Computed values

We ran DFT-PBEsol on ordered Sc0.5Al0.5N (space group I41/amd, No. 141) (-0.8% isotropic strain within the (001) plane) and found that its lattice strain Δd/d_0 of the (001) planes is 0.492 %.

When K2NiF4-type strontium orthostannate (space group I4/mmm, No. 139) (+2% biaxial strain parallel to (001), zero out-of-plane strain) is calculated with CHGNet 0.3.0 (machine-learned potential), the strain energy per atom is 7.718 meV per atom and the average in-plane stress (tensile positive) is 3.760 GPa.

We ran HSE06@PBE on a sheet of Sb4SSe5 and found that its calculated band gap E_g is 0.93 eV.

We ran GFN1-xTB (tight binding) on ordered Si0.125Ge0.875 (space group Pmm2, No. 25) (under +1.5% shear between [100] and [010]) (remark: without LO-TO splitting) and found that its ω_max(Γ) is 310 1/cm.